Crystal; Case; Method; Remark; Minimum Si–O interatomic distance in charge state +4 [angstrom]; off-center displacement of Si (charge state +4) [angstrom]; Minimum Si–O interatomic distance in charge state +3 [angstrom]; off-center displacement of Si (charge state +3) [angstrom]; Minimum Si–O interatomic distance in charge state +2 [angstrom]; off-center displacement of Si (charge state +2) [angstrom]
m-zirconium(IV) oxide; silicon at the zirconium position; r²SCAN; this charge state isn't settled; 1.68; 0.56; 1.71; 0.45; 1.66; 0.22